Computed values

Compound & Space group & System & Method & G [GPa] & Elastic modulus [GPa] & observed \\
\hline
Fe2AuGaTe4 & I-42m & - & r2SCAN+rVV10 & 17 & 45 & - \\
Cd(NH2)I & Pmma & - & r2SCAN+rVV10 & 9 & 24 & - \\
CaMgS2 & R-3m & - & r2SCAN+rVV10 & 47 & 115 & - \\
Y3GaTe2 & C2/m & - & r2SCAN meta-GGA & 35 & 88 & - \\
YRu2Si2 & I4/mmm & no spin & r2SCAN meta-GGA & 88 & 223 & - \\
BaAu3Ge & P4/nmm & - & r2SCAN meta-GGA & 22 & 59 & - \\
Pd7Ag3 & C2/m & no spin & r2SCAN meta-GGA & 46 & 126 & - \\
Ti5Sn3O & P63/mcm & - & r2SCAN meta-GGA & 70 & 177 & - \\
ZrCoGa & P-62m & - & r2SCAN meta-GGA & 73 & 187 & - \\
C15 HfNi2 & Fd-3m & - & GGA-PBEsol & 94 & 243 & - \\
NaBiTi2O6 & R3 & - & r2SCAN meta-GGA & 46 & 122 & - \\
Sc2Ti2O7 & Fd-3m & - & r2SCAN meta-GGA & 107 & 275 & - \\
fluorite CaF2 & - & - & r2SCAN meta-GGA & 44 & 114 & shear modulus = 41.8 GPa (fluorite), Young's modulus = 96 GPa \\
LaGaTe2 & R-3m & - & r2SCAN+rVV10 & 20 & 50 & - \\
TiGeSb & P4/nmm & - & r2SCAN meta-GGA & 86 & 203 & - \\
quaternary Heusler MnFeCoGa & F-43m & - & r2SCAN meta-GGA & 58 & 153 & - \\